DFT results

formula & symmetry & case & method & remark & result \\
\hline
1T-HfSe$_{2}$ & - & under biaxial strain of -3% in the (0001) plane & PET-OMat-S+D3(BJ) (machine-learned potential) & without LO-TO splitting & highest phonon wavenumber at q = 0 (without LO–TO splitting) 232 1/cm \\
KBaHfNbO$_{6}$ & F-43m & - & DFT-PBEsol & - & static dielectric constant κ 68.7 \\